First-principles data

HfMoN2 (P-6m2), neutral Mo vacancy, 32-atom cell / DFT (PBEsol) / mean outward shift of the defect site's first shell of neighbours: 0.197 Å / largest shift of a host atom: 0.357 Å
AlInMgO4 (R3m), neutral aluminum antisite on the indium site, 28-atom supercell / DFT (PBEsol) / mean outward shift of the defect site's first shell of neighbours: -0.175 Å / largest shift of a host atom: 0.185 Å
Si2CGe (P-4m2), neutral Ge vacancy, 32-atom cell / DFT (PBEsol) / mean outward shift of the defect site's first shell of neighbours: -0.441 Å / largest shift of a host atom: 0.563 Å
In3Te4 (Fd-3m), neutral indium-site vacancy (4-fold site), 28-atom supercell / DFT (r2SCAN) / mean outward shift of the defect site's first shell of neighbours: -0.063 Å / largest shift of a host atom: 0.218 Å
Zn2CdMg3O6 (P3m1), neutral magnesium-site vacancy (site 3 of 3), 36-atom supercell / DFT (PBE) / mean outward shift of the defect site's first shell of neighbours: 0.315 Å / largest shift of a host atom: 0.332 Å
zincblende GaP, neutral phosphorus-site vacancy, 32-atom supercell / DFT (LDA) / mean outward shift of the defect site's first shell of neighbours: -0.203 Å / largest shift of a host atom: 0.203 Å
NbNa2SbO6 (R3), neutral antimony antisite on the niobium site, 40-atom supercell / DFT (PBE) / mean outward shift of the defect site's first shell of neighbours: 0.018 Å / largest shift of a host atom: 0.082 Å
Pb2TiSnO6 (I4mm), neutral Pb vacancy, 30-atom cell / DFT (PBEsol) / mean outward shift of the defect site's first shell of neighbours: 0.075 Å / largest shift of a host atom: 0.160 Å
V2WNbO8 (Cmm2), neutral vanadium-site vacancy (site 1 of 2), 24-atom supercell / DFT (PBEsol) / mean outward shift of the defect site's first shell of neighbours: 0.122 Å / largest shift of a host atom: 0.177 Å
cubic perovskite TiSrO3, neutral titanium-site vacancy, 40-atom supercell / DFT (LDA) / mean outward shift of the defect site's first shell of neighbours: 0.069 Å / largest shift of a host atom: 0.127 Å
TiNbH4 (R-3m), neutral Ti vacancy, 24-atom cell / DFT (PBEsol) / mean outward shift of the defect site's first shell of neighbours: -0.033 Å / largest shift of a host atom: 0.092 Å
Pb4S3Se (R-3m), neutral Se-on-S antisite (site 1 of 2), 32-atom cell / DFT (PBEsol) / mean outward shift of the defect site's first shell of neighbours: 0.052 Å / largest shift of a host atom: 0.064 Å
Ge5Si7 (P3m1), neutral germanium antisite on the silicon site (site 2 of 7), 36-atom supercell / DFT (PBEsol) / mean outward shift of the defect site's first shell of neighbours: 0.040 Å / largest shift of a host atom: 0.043 Å
Al5Cu (P-3m1), neutral aluminum-site vacancy (site 2 of 5), 48-atom supercell / DFT (PBEsol) / mean outward shift of the defect site's first shell of neighbours: -0.041 Å / largest shift of a host atom: 0.090 Å
Sn3GeO8 (Pmm2), neutral Sn vacancy (site 1 of 6), 24-atom cell / DFT (PBE) / mean outward shift of the defect site's first shell of neighbours: 0.115 Å / largest shift of a host atom: 0.433 Å
NbWSi4 (C2/m), neutral Si vacancy (next to 2 Nb, 5 Si and 3 W), 36-atom cell / DFT (PBE) / mean outward shift of the defect site's first shell of neighbours: -0.021 Å / largest shift of a host atom: 0.116 Å